| Crystal | Symmetry | System | Theory | Result | lab value |
|---|---|---|---|---|---|
| Sc₂Rh₃Ge | R3̄m | - | HSE06 | density of states within about 0.2 eV of the Fermi level 0.515 states/eV per atom | - |
| Y2GaSb4 | P-4m2 | - | HSE06 | density of states within about 0.2 eV of the Fermi level 0.318 states/eV per atom | - |
| Cu3Au-type MnNi₃ | - | +1.6% biaxial (001) strain at constant perpendicular cell length | HSE12s | density of states within about 0.2 eV of the Fermi level 0.348 states/eV per atom; spin polarisation near the Fermi level -23.08 %; largest spin moment on one atom 4.259 μB | unstrained MnNi3 (Pm-3m): ordered moment 3.15 μB (for Mn, atomically ordered alloy, approximate value) |
| MgCu2PbTe4 | I-42m | - | r²SCAN+rVV10 | density of states within about 0.2 eV of the Fermi level 0.183 states/eV per atom | - |